Relaxed structures from a DFT study of Ru(acac)2(CO)2 adsorbed on Ru(0001) precovered with 5.0 CH3 per nm²

They can include metastable forms and reference structures, such as a clean host or a free molecule. Learned potentials proposed many of the starting structures, and made any amorphous part.

A slab (C20H38O6Ru101), relaxed in rev-vdW-DF2 with the first 50 atoms held:
165
Lattice="13.5531 0 0 -6.7765 11.7373 0 0 0 27.5" pbc="T T F"
Ru 0 1.565 6
Ru 2.711 1.565 6
Ru 5.421 1.565 6
Ru 8.132 1.565 6
Ru 10.842 1.565 6
Ru -1.355 3.912 6
Ru 1.355 3.912 6
Ru 4.066 3.912 6
Ru 6.777 3.912 6
Ru 9.487 3.912 6
Ru -2.711 6.26 6
Ru 0 6.26 6
Ru 2.711 6.26 6
Ru 5.421 6.26 6
Ru 8.132 6.26 6
Ru -4.066 8.607 6
Ru -1.355 8.607 6
Ru 1.355 8.607 6
Ru 4.066 8.607 6
Ru 6.776 8.607 6
Ru -5.421 10.955 6
Ru -2.711 10.955 6
Ru 0 10.955 6
Ru 2.711 10.955 6
Ru 5.421 10.955 6
Ru 1.355 0.782 8.138
Ru 4.066 0.782 8.138
Ru 6.777 0.782 8.138
Ru 9.487 0.782 8.138
Ru 12.198 0.782 8.138
Ru 0 3.13 8.138
Ru 2.711 3.13 8.138
Ru 5.421 3.13 8.138
Ru 8.132 3.13 8.138
Ru 10.843 3.13 8.138
Ru -1.355 5.477 8.138
Ru 1.355 5.477 8.138
Ru 4.066 5.477 8.138
Ru 6.777 5.477 8.138
Ru 9.487 5.477 8.138
Ru -2.711 7.825 8.138
Ru 0 7.825 8.138
Ru 2.711 7.825 8.138
Ru 5.421 7.825 8.138
Ru 8.132 7.825 8.138
Ru -4.066 10.172 8.138
Ru -1.355 10.172 8.138
Ru 1.355 10.172 8.138
Ru 4.066 10.172 8.138
Ru 6.777 10.172 8.138
Ru 8.123 6.276 10.241
Ru 5.414 10.956 10.245
Ru -0.012 1.58 10.26
Ru 2.715 1.578 10.274
Ru 5.428 1.565 10.28
Ru 8.128 1.565 10.262
Ru 10.838 1.577 10.278
Ru -1.367 3.888 10.265
Ru 1.341 3.897 10.294
Ru 4.082 3.903 10.29
Ru 6.773 3.916 10.252
Ru 9.508 3.903 10.275
Ru 0.002 6.247 10.265
Ru -2.709 6.255 10.267
Ru 2.711 6.263 10.252
Ru 5.416 6.257 10.267
Ru -4.066 8.61 10.262
Ru -1.357 8.615 10.269
Ru 1.354 8.605 10.275
Ru 4.063 8.607 10.277
Ru 6.777 8.608 10.266
Ru -5.422 10.95 10.267
Ru -2.698 10.945 10.276
Ru -0.006 10.944 10.273
Ru 2.707 10.951 10.281
Ru 4.021 0.741 12.329
Ru 1.381 0.769 12.314
Ru 6.782 0.759 12.33
Ru 12.206 0.756 12.33
Ru 8.127 3.182 12.3
Ru -1.371 5.487 12.318
Ru 1.387 5.484 12.333
Ru 4.044 5.512 12.328
Ru 6.792 5.531 12.323
Ru 9.457 5.517 12.314
Ru -2.674 7.794 12.328
Ru -0.042 7.788 12.331
Ru 8.135 7.813 12.347
Ru 1.367 10.126 12.318
Ru -4.087 10.203 12.329
Ru 4.096 10.182 12.341
Ru 6.751 10.182 12.329
Ru 9.456 0.753 12.413
Ru -0.014 3.113 12.397
Ru 2.715 3.145 12.356
Ru 10.781 3.112 12.426
Ru 2.701 7.793 12.358
Ru 5.417 7.833 12.393
Ru -1.356 10.148 12.394
Ru 5.466 3.111 12.503
C 8.162 6.313 14.037
C 2.624 0.038 14.05
C 2.638 6.235 14.066
C -1.353 6.931 14.06
C 5.528 11.018 14.056
C 4.599 3.06 14.188
O 8.197 3.342 14.341
O 7.117 0.806 14.384
H 7.274 5.762 14.439
H 9.054 5.763 14.43
H 12.347 0.31 14.49
C 8.43 0.419 14.495
H 3.506 0.519 14.535
H 1.729 0.584 14.455
C 9.466 2.785 14.511
C 0.169 3.09 14.54
H 1.754 5.682 14.482
H 3.533 5.732 14.502
H -1.351 5.884 14.462
H 2.603 7.26 14.512
H 8.168 7.314 14.534
H -2.236 7.441 14.515
H -0.447 7.428 14.489
C 5.385 7.867 14.549
C -1.476 10.071 14.535
H 4.645 10.503 14.498
H 6.429 10.485 14.458
H -4.215 10.735 14.464
C 9.52 1.331 14.582
O 3.465 3.174 14.636
H 1.358 9.967 14.562
H -0.455 2.281 14.949
H 1.203 2.936 14.874
H 5.374 6.845 14.947
H 4.49 8.385 14.924
H 6.272 8.378 14.947
H -2.429 9.63 14.865
H -1.386 11.095 14.915
H -0.19 4.045 14.955
H -0.66 9.47 14.959
H 10.42 0.932 15.056
C 1.781 10.806 15.162
Ru 6.411 2.612 15.25
H 10.435 4.589 15.261
H 2.823 10.557 15.395
C 10.301 3.534 15.53
H 11.295 3.082 15.637
C 5.974 4.153 16.135
H 1.187 10.825 16.095
O 4.942 1.491 16.172
H 9.777 3.484 16.502
O 7.736 2.075 16.757
O 5.722 5.104 16.759
H -2.996 10.91 17.062
C 5.069 0.858 17.278
H 2.942 0.682 17.471
C 3.84 0.084 17.679
C 7.456 1.381 17.797
C 6.214 0.805 18.089
H 9.452 0.72 18.192
C 8.617 1.185 18.738
H -2.913 11.53 18.735
H 6.136 0.235 19.014
H 8.969 2.164 19.095
H 8.352 0.559 19.598

A slab (C20H38O6Ru101), relaxed in rev-vdW-DF2 with the first 50 atoms held:
165
Lattice="13.5531 0 0 -6.7765 11.7373 0 0 0 27.5" pbc="T T F"
Ru 0 1.565 6
Ru 2.711 1.565 6
Ru 5.421 1.565 6
Ru 8.132 1.565 6
Ru 10.842 1.565 6
Ru -1.355 3.912 6
Ru 1.355 3.912 6
Ru 4.066 3.912 6
Ru 6.777 3.912 6
Ru 9.487 3.912 6
Ru -2.711 6.26 6
Ru 0 6.26 6
Ru 2.711 6.26 6
Ru 5.421 6.26 6
Ru 8.132 6.26 6
Ru -4.066 8.607 6
Ru -1.355 8.607 6
Ru 1.355 8.607 6
Ru 4.066 8.607 6
Ru 6.776 8.607 6
Ru -5.421 10.955 6
Ru -2.711 10.955 6
Ru 0 10.955 6
Ru 2.711 10.955 6
Ru 5.421 10.955 6
Ru 1.355 0.782 8.138
Ru 4.066 0.782 8.138
Ru 6.777 0.782 8.138
Ru 9.487 0.782 8.138
Ru 12.198 0.782 8.138
Ru 0 3.13 8.138
Ru 2.711 3.13 8.138
Ru 5.421 3.13 8.138
Ru 8.132 3.13 8.138
Ru 10.843 3.13 8.138
Ru -1.355 5.477 8.138
Ru 1.355 5.477 8.138
Ru 4.066 5.477 8.138
Ru 6.777 5.477 8.138
Ru 9.487 5.477 8.138
Ru -2.711 7.825 8.138
Ru 0 7.825 8.138
Ru 2.711 7.825 8.138
Ru 5.421 7.825 8.138
Ru 8.132 7.825 8.138
Ru -4.066 10.172 8.138
Ru -1.355 10.172 8.138
Ru 1.355 10.172 8.138
Ru 4.066 10.172 8.138
Ru 6.777 10.172 8.138
Ru -4.063 8.603 10.247
Ru 5.407 1.545 10.257
Ru 0.005 1.559 10.269
Ru 2.712 1.582 10.261
Ru 8.136 1.591 10.284
Ru 10.835 1.567 10.277
Ru -1.358 3.921 10.264
Ru 1.366 3.913 10.282
Ru 4.067 3.913 10.258
Ru 6.807 3.925 10.273
Ru 9.472 3.916 10.266
Ru -2.719 6.25 10.283
Ru 0.008 6.258 10.252
Ru 2.713 6.261 10.27
Ru 5.42 6.267 10.274
Ru 8.136 6.256 10.273
Ru -1.352 8.595 10.258
Ru 1.36 8.602 10.271
Ru 4.068 8.611 10.28
Ru 6.784 8.611 10.271
Ru 0.007 10.938 10.264
Ru 5.43 10.948 10.266
Ru -5.427 10.957 10.275
Ru -2.72 10.96 10.266
Ru 2.711 10.957 10.252
Ru 6.751 0.735 12.304
Ru 1.376 0.765 12.333
Ru 9.479 0.767 12.345
Ru 12.201 0.82 12.328
Ru -0.047 3.111 12.324
Ru 5.454 3.07 12.276
Ru 10.858 3.102 12.331
Ru -1.32 5.514 12.334
Ru 1.343 5.488 12.344
Ru 4.085 5.464 12.328
Ru -2.727 7.844 12.337
Ru -0.002 7.807 12.339
Ru 8.166 7.845 12.339
Ru 5.434 7.854 12.319
Ru -4.082 10.13 12.331
Ru -1.343 10.183 12.318
Ru 1.4 10.169 12.336
Ru 4.036 10.208 12.336
Ru 4.123 0.734 12.422
Ru 8.072 3.126 12.45
Ru 2.736 3.187 12.418
Ru 6.791 5.494 12.413
Ru 9.542 5.464 12.399
Ru 2.725 7.831 12.385
Ru 6.749 10.188 12.381
C 2.858 1.835 13.883
C 0.034 6.239 14.037
C -1.331 2.33 14.068
C -4.01 8.687 14.053
C 2.675 11.06 14.07
C -1.327 11.551 14.075
O 5.755 2.725 14.288
H 6.389 0.306 14.432
O 1.954 1.083 14.375
O 4.443 5.178 14.355
H 1.014 5.811 14.394
H 0.005 7.285 14.447
H -1.235 10.459 14.375
H 9.428 0.372 14.471
H 12.238 1.299 14.503
H -0.423 2.84 14.486
H 11.338 2.845 14.518
C 7.011 3.326 14.464
C 6.913 4.789 14.548
C 10.012 5.475 14.513
C 5.751 5.608 14.486
H 5.359 7.777 14.525
C 2.719 7.874 14.546
H 8.651 8.143 14.455
H -3.109 8.186 14.491
H -4.047 9.717 14.497
C 6.593 10.347 14.53
H 1.777 10.543 14.496
H 3.564 10.575 14.529
H -0.734 5.665 14.59
H 4.64 0.229 14.703
H -2.525 5.763 14.806
H 9.81 4.487 14.946
H 2.898 6.86 14.929
H 1.752 8.244 14.915
H 3.5 8.534 14.945
H 5.57 10.175 14.897
H 6.936 11.33 14.878
H 7.757 5.272 15.034
H 9.341 6.213 14.978
H 7.239 9.582 14.984
Ru 3.878 3.277 15.123
C 5.825 6.967 15.133
H 6.861 7.257 15.341
H 7.815 1.554 15.409
C 7.788 2.639 15.576
H 8.821 3.002 15.643
C 2.244 3.761 15.789
H 5.248 6.944 16.075
O 3.862 1.513 16.201
O 1.216 4.047 16.258
H 7.293 2.82 16.548
O 4.918 4.147 16.71
C 4.208 1.37 17.426
H -2.04 11.037 17.371
H -3.749 11.346 17.715
C 5.072 3.66 17.881
C -2.728 11.694 17.926
C 4.718 2.361 18.276
H 6.716 4.895 18.473
C 5.731 4.594 18.863
H 5.128 5.509 18.956
H -2.517 11.607 18.998
H 4.929 2.075 19.305
H 5.857 4.139 19.851

A slab (C20H38O6Ru101), relaxed in rev-vdW-DF2 with the first 50 atoms held:
165
Lattice="13.5531 0 0 -6.7765 11.7373 0 0 0 27.5" pbc="T T F"
Ru 0 1.565 6
Ru 2.711 1.565 6
Ru 5.421 1.565 6
Ru 8.132 1.565 6
Ru 10.842 1.565 6
Ru -1.355 3.912 6
Ru 1.355 3.912 6
Ru 4.066 3.912 6
Ru 6.777 3.912 6
Ru 9.487 3.912 6
Ru -2.711 6.26 6
Ru 0 6.26 6
Ru 2.711 6.26 6
Ru 5.421 6.26 6
Ru 8.132 6.26 6
Ru -4.066 8.607 6
Ru -1.355 8.607 6
Ru 1.355 8.607 6
Ru 4.066 8.607 6
Ru 6.776 8.607 6
Ru -5.421 10.955 6
Ru -2.711 10.955 6
Ru 0 10.955 6
Ru 2.711 10.955 6
Ru 5.421 10.955 6
Ru 1.355 0.782 8.138
Ru 4.066 0.782 8.138
Ru 6.777 0.782 8.138
Ru 9.487 0.782 8.138
Ru 12.198 0.782 8.138
Ru 0 3.13 8.138
Ru 2.711 3.13 8.138
Ru 5.421 3.13 8.138
Ru 8.132 3.13 8.138
Ru 10.843 3.13 8.138
Ru -1.355 5.477 8.138
Ru 1.355 5.477 8.138
Ru 4.066 5.477 8.138
Ru 6.777 5.477 8.138
Ru 9.487 5.477 8.138
Ru -2.711 7.825 8.138
Ru 0 7.825 8.138
Ru 2.711 7.825 8.138
Ru 5.421 7.825 8.138
Ru 8.132 7.825 8.138
Ru -4.066 10.172 8.138
Ru -1.355 10.172 8.138
Ru 1.355 10.172 8.138
Ru 4.066 10.172 8.138
Ru 6.777 10.172 8.138
Ru 5.421 6.254 10.246
Ru -0.018 1.577 10.265
Ru 2.716 1.579 10.277
Ru 5.423 1.565 10.275
Ru 8.127 1.574 10.27
Ru 10.836 1.565 10.29
Ru -1.346 3.901 10.283
Ru 1.35 3.892 10.285
Ru 4.081 3.901 10.286
Ru 6.784 3.91 10.259
Ru 9.486 3.912 10.278
Ru -0.002 6.247 10.267
Ru -2.714 6.264 10.25
Ru 2.717 6.253 10.27
Ru 8.127 6.264 10.269
Ru -4.068 8.602 10.259
Ru -1.356 8.616 10.264
Ru 1.359 8.612 10.27
Ru 4.063 8.616 10.269
Ru 6.786 8.603 10.264
Ru -5.43 10.948 10.26
Ru -0.005 10.941 10.268
Ru -2.698 10.954 10.273
Ru 2.705 10.956 10.29
Ru 5.411 10.962 10.252
Ru 4.017 0.74 12.336
Ru 6.739 0.746 12.314
Ru 12.209 0.739 12.347
Ru 1.374 0.771 12.309
Ru 8.12 3.179 12.335
Ru -1.392 5.493 12.329
Ru 1.362 5.499 12.325
Ru 4.103 5.499 12.333
Ru 6.751 5.511 12.337
Ru 9.505 5.513 12.324
Ru -2.701 7.788 12.325
Ru 0.041 7.793 12.318
Ru 2.682 7.804 12.333
Ru 5.417 7.805 12.333
Ru -4.09 10.209 12.307
Ru 6.736 10.174 12.32
Ru 9.468 0.777 12.407
Ru 0.022 3.119 12.396
Ru 10.862 3.134 12.36
Ru 2.72 3.165 12.359
Ru 8.133 7.856 12.391
Ru -1.385 10.098 12.373
Ru 1.355 10.149 12.357
Ru 4.105 10.173 12.352
Ru 5.467 3.093 12.519
C 2.613 0.043 14.049
C 5.377 6.309 14.023
C -2.683 6.298 14.059
C 1.372 6.976 14.074
C 5.487 10.936 14.077
C 4.568 3.021 14.195
H 11.178 3.611 14.268
H 1.05 9.672 14.303
C 8.132 0.143 14.446
H 1.727 0.626 14.431
O 6.873 0.642 14.394
O 8.123 3.168 14.434
H 6.292 5.796 14.424
H 12.257 0.248 14.476
H 3.497 0.514 14.54
C 9.257 2.423 14.486
C 0.197 3.107 14.546
H -1.8 5.761 14.492
H 4.5 5.793 14.489
H 9.956 5.787 14.457
H 1.413 5.926 14.471
H -2.68 7.311 14.518
H 5.389 7.341 14.465
H 0.48 7.448 14.548
H 2.272 7.494 14.498
C -1.643 9.775 14.496
H 4.595 10.411 14.506
H 6.381 10.444 14.529
H -4.262 10.759 14.482
C 9.271 0.992 14.578
O 3.428 3.198 14.614
C 8.127 8.002 14.55
H -2.662 9.487 14.789
H -0.364 2.251 14.95
H 1.235 3.034 14.89
H -4.54 8.528 14.936
H 7.235 8.518 14.933
H -0.96 9.022 14.917
H -1.411 10.758 14.933
C 10.462 3.142 15.017
H -0.236 4.033 14.961
H 8.129 6.982 14.967
C 1.453 10.481 14.985
H 10.146 0.557 15.065
Ru 6.305 2.483 15.299
H 2.482 10.216 15.254
H 11.093 2.466 15.61
H 10.129 3.987 15.636
H 0.788 10.396 15.863
O 4.807 1.412 16.213
C 5.953 3.997 16.264
O 7.654 1.86 16.765
O 5.764 4.904 16.968
H -3.135 10.744 16.985
C 4.96 0.664 17.243
H 2.831 0.516 17.45
C -3.055 11.636 17.628
C 7.383 1.072 17.738
H 9.395 0.406 18.042
C 6.135 0.486 17.993
C 8.551 0.779 18.643
H -3.024 11.307 18.674
H -0.709 11.563 18.856
H 8.885 1.712 19.121
H 8.304 0.044 19.418

A slab (C20H38O6Ru101), relaxed in rev-vdW-DF2 with the first 50 atoms held:
165
Lattice="13.5531 0 0 -6.7765 11.7373 0 0 0 27.5" pbc="T T F"
Ru 0 1.565 6
Ru 2.711 1.565 6
Ru 5.421 1.565 6
Ru 8.132 1.565 6
Ru 10.842 1.565 6
Ru -1.355 3.912 6
Ru 1.355 3.912 6
Ru 4.066 3.912 6
Ru 6.777 3.912 6
Ru 9.487 3.912 6
Ru -2.711 6.26 6
Ru 0 6.26 6
Ru 2.711 6.26 6
Ru 5.421 6.26 6
Ru 8.132 6.26 6
Ru -4.066 8.607 6
Ru -1.355 8.607 6
Ru 1.355 8.607 6
Ru 4.066 8.607 6
Ru 6.776 8.607 6
Ru -5.421 10.955 6
Ru -2.711 10.955 6
Ru 0 10.955 6
Ru 2.711 10.955 6
Ru 5.421 10.955 6
Ru 1.355 0.782 8.138
Ru 4.066 0.782 8.138
Ru 6.777 0.782 8.138
Ru 9.487 0.782 8.138
Ru 12.198 0.782 8.138
Ru 0 3.13 8.138
Ru 2.711 3.13 8.138
Ru 5.421 3.13 8.138
Ru 8.132 3.13 8.138
Ru 10.843 3.13 8.138
Ru -1.355 5.477 8.138
Ru 1.355 5.477 8.138
Ru 4.066 5.477 8.138
Ru 6.777 5.477 8.138
Ru 9.487 5.477 8.138
Ru -2.711 7.825 8.138
Ru 0 7.825 8.138
Ru 2.711 7.825 8.138
Ru 5.421 7.825 8.138
Ru 8.132 7.825 8.138
Ru -4.066 10.172 8.138
Ru -1.355 10.172 8.138
Ru 1.355 10.172 8.138
Ru 4.066 10.172 8.138
Ru 6.777 10.172 8.138
Ru 8.136 6.247 10.249
Ru -1.357 8.608 10.245
Ru 1.352 8.6 10.244
Ru 4.064 8.616 10.247
Ru -0.009 1.563 10.265
Ru 2.725 1.56 10.274
Ru 5.412 1.584 10.285
Ru 8.123 1.575 10.275
Ru 10.848 1.567 10.271
Ru -1.358 3.92 10.274
Ru 1.353 3.929 10.269
Ru 4.09 3.906 10.281
Ru 6.767 3.893 10.279
Ru 9.5 3.914 10.274
Ru -2.711 6.263 10.273
Ru -0.013 6.25 10.255
Ru 2.692 6.259 10.271
Ru 5.415 6.271 10.261
Ru -4.075 8.596 10.282
Ru 6.789 8.596 10.284
Ru -5.415 10.941 10.266
Ru -2.72 10.95 10.277
Ru -0.004 10.959 10.262
Ru 2.715 10.964 10.258
Ru 5.431 10.974 10.286
Ru 1.335 0.822 12.309
Ru 6.795 0.755 12.332
Ru 9.46 0.767 12.325
Ru 0.046 3.119 12.326
Ru 2.705 3.092 12.32
Ru 10.869 3.116 12.327
Ru 4.01 5.51 12.335
Ru 6.703 5.507 12.289
Ru 9.484 5.475 12.33
Ru -2.659 7.847 12.348
Ru -0.008 7.838 12.322
Ru 5.35 7.849 12.325
Ru 2.731 7.877 12.316
Ru -1.336 10.13 12.329
Ru 1.357 10.22 12.312
Ru 4.073 10.158 12.326
Ru 6.795 10.175 12.35
Ru 4.076 0.744 12.366
Ru 12.175 0.771 12.386
Ru 8.162 3.131 12.409
Ru -1.321 5.462 12.392
Ru 1.399 5.514 12.357
Ru -4.026 10.241 12.363
Ru 5.457 3.198 12.455
Ru 8.161 7.793 12.495
C 1.365 2.342 14.049
C -1.26 8.628 14.044
C 7.474 8.488 14.136
C 4.021 8.687 14.067
C 1.337 11.63 14.069
O 6.281 5.398 14.326
C 2.396 5.623 14.282
C -3.581 11.182 14.271
H 3.779 0.423 14.38
H 2.326 2.774 14.437
O 9.092 5.273 14.368
H 3.52 5.664 14.407
H 7.19 0.37 14.485
H 8.991 0.428 14.5
C 12.133 0.621 14.536
H 1.268 1.343 14.522
H 0.541 2.961 14.481
H 10.889 3.236 14.524
C 7.507 3.339 14.533
C 8.805 3.923 14.478
C 6.192 3.994 14.455
C -1.167 5.404 14.547
H -2.155 8.111 14.477
H -0.366 8.088 14.452
H 4.859 8.124 14.539
H 3.083 8.284 14.513
H -1.224 9.644 14.504
H 4.119 9.734 14.463
H 1.361 10.595 14.499
O 7.034 9.561 14.55
H 2.035 6.54 14.774
H -4.535 11.363 14.787
H 11.167 0.251 14.916
H -0.947 4.399 14.935
H 2.063 4.756 14.869
H -2.143 5.721 14.945
H -0.38 6.075 14.912
H -3.002 10.459 14.861
H 6.141 11.677 14.89
H 12.305 1.619 14.965
H 7.489 2.359 15.015
C 9.951 3.194 15.126
Ru 7.777 6.683 15.212
H 9.72 2.142 15.324
H 4.205 3.943 15.349
C 5.212 3.553 15.531
H 5.155 2.454 15.564
C 9.089 7.67 16.02
H 10.2 3.704 16.073
O 6.221 7.596 16.206
H 5.544 3.919 16.52
O -3.634 8.269 16.575
O 7.861 5.269 16.737
H 3.724 7.809 17.217
C 5.791 7.289 17.373
H 4.792 9.171 17.599
C 4.604 8.109 17.81
C 7.27 5.344 17.87
C 6.298 6.291 18.219
H 7.494 3.283 18.4
C 7.669 4.272 18.85
H 4.375 7.969 18.873
H 8.747 4.348 19.053
H 5.851 6.205 19.208
H 7.116 4.344 19.793

A slab (C20H38O6Ru101), relaxed in rev-vdW-DF2 with the first 50 atoms held:
165
Lattice="13.5531 0 0 -6.7765 11.7373 0 0 0 27.5" pbc="T T F"
Ru 0 1.565 6
Ru 2.711 1.565 6
Ru 5.421 1.565 6
Ru 8.132 1.565 6
Ru 10.842 1.565 6
Ru -1.355 3.912 6
Ru 1.355 3.912 6
Ru 4.066 3.912 6
Ru 6.777 3.912 6
Ru 9.487 3.912 6
Ru -2.711 6.26 6
Ru 0 6.26 6
Ru 2.711 6.26 6
Ru 5.421 6.26 6
Ru 8.132 6.26 6
Ru -4.066 8.607 6
Ru -1.355 8.607 6
Ru 1.355 8.607 6
Ru 4.066 8.607 6
Ru 6.776 8.607 6
Ru -5.421 10.955 6
Ru -2.711 10.955 6
Ru 0 10.955 6
Ru 2.711 10.955 6
Ru 5.421 10.955 6
Ru 1.355 0.782 8.138
Ru 4.066 0.782 8.138
Ru 6.777 0.782 8.138
Ru 9.487 0.782 8.138
Ru 12.198 0.782 8.138
Ru 0 3.13 8.138
Ru 2.711 3.13 8.138
Ru 5.421 3.13 8.138
Ru 8.132 3.13 8.138
Ru 10.843 3.13 8.138
Ru -1.355 5.477 8.138
Ru 1.355 5.477 8.138
Ru 4.066 5.477 8.138
Ru 6.777 5.477 8.138
Ru 9.487 5.477 8.138
Ru -2.711 7.825 8.138
Ru 0 7.825 8.138
Ru 2.711 7.825 8.138
Ru 5.421 7.825 8.138
Ru 8.132 7.825 8.138
Ru -4.066 10.172 8.138
Ru -1.355 10.172 8.138
Ru 1.355 10.172 8.138
Ru 4.066 10.172 8.138
Ru 6.777 10.172 8.138
Ru -0.005 1.574 10.273
Ru 2.728 1.567 10.269
Ru 5.415 1.551 10.268
Ru 8.133 1.562 10.254
Ru 10.837 1.559 10.27
Ru -1.353 3.907 10.275
Ru 1.357 3.915 10.255
Ru 4.061 3.909 10.273
Ru 6.785 3.913 10.273
Ru 9.481 3.913 10.274
Ru -2.706 6.264 10.274
Ru 0.009 6.256 10.269
Ru 2.701 6.261 10.274
Ru 5.426 6.264 10.275
Ru 8.131 6.268 10.269
Ru -4.07 8.607 10.253
Ru -1.358 8.599 10.274
Ru 1.357 8.602 10.274
Ru 4.066 8.608 10.254
Ru 6.782 8.597 10.272
Ru -5.416 10.95 10.272
Ru -2.719 10.967 10.268
Ru 0.001 10.961 10.272
Ru 2.718 10.963 10.274
Ru 5.417 10.954 10.274
Ru 1.349 0.75 12.336
Ru 4.068 0.781 12.33
Ru 12.216 0.76 12.348
Ru 8.134 3.09 12.35
Ru 5.4 3.153 12.339
Ru 10.856 3.162 12.343
Ru 9.514 5.447 12.345
Ru -1.39 5.471 12.343
Ru 4.111 5.454 12.337
Ru 6.758 5.474 12.346
Ru -2.744 7.843 12.348
Ru 0.007 7.846 12.348
Ru 1.319 10.149 12.336
Ru -1.317 10.175 12.341
Ru 6.778 10.22 12.34
Ru 6.785 0.808 12.366
Ru 9.473 0.792 12.364
Ru 2.685 3.124 12.366
Ru 0.035 3.152 12.351
Ru 1.358 5.457 12.366
Ru 2.744 7.824 12.359
Ru 8.15 7.833 12.365
Ru 5.406 7.853 12.36
Ru 4.053 10.146 12.362
Ru -4.044 10.153 12.364
C -6.753 11.714 14.046
C 8.101 1.582 14.067
C 1.355 3.891 14.068
C -2.709 4.695 14.072
C 5.399 4.671 14.062
C -4.024 8.633 14.062
C 4.05 8.616 14.063
C 0.005 9.407 14.067
H 0.93 0.522 14.431
H 12.695 0.539 14.459
H 7.199 1.078 14.507
H 9.001 1.062 14.489
H 8.111 2.624 14.49
H 0.448 3.372 14.487
H 2.241 3.355 14.503
H 5.386 3.626 14.476
H 10.857 3.654 14.494
H 1.355 4.924 14.508
H -1.816 5.222 14.501
H 4.527 5.198 14.528
H 6.323 5.161 14.466
H 9.94 5.202 14.504
H -3.127 8.104 14.486
H 3.155 8.087 14.491
H 4.953 8.114 14.497
H 8.633 8.118 14.491
H -0.003 8.364 14.484
H -4.009 9.666 14.502
H 4.038 9.655 14.494
H -0.888 9.933 14.497
H 0.904 9.914 14.507
H 6.8 10.725 14.568
H 6.874 7.294 15.359
H 10.724 0.071 15.727
O 3.031 0.335 16.107
C 6.918 7.068 16.438
H 11.033 1.616 16.531
H 7.364 6.075 16.579
C 10.745 0.57 16.712
H 5.878 7.052 16.804
C -4.527 11.648 16.847
O 7.227 9.333 16.983
H 9.738 0.532 17.145
O 12.982 0.141 17.241
C 7.676 8.145 17.166
C 4.995 11.634 17.586
H 9.04 6.734 17.979
C 8.766 7.787 17.974
Ru -5.719 10.965 18.111
C 4.563 10.82 18.646
C -4.025 8.633 18.797
H 3.486 10.744 18.787
O -4.199 9.888 18.99
C 1.413 0.707 19.189
H -1.934 8.542 19.241
H -2.773 6.974 19.436
C 5.366 10.102 19.546
O 6.646 10.057 19.545
C -2.866 8.057 19.571
O 1.626 1.624 19.859
H 5.025 8.236 20.531
H -2.989 8.286 20.639
H 3.623 9.349 20.606
C 4.716 9.287 20.634
H 5.077 9.633 21.613
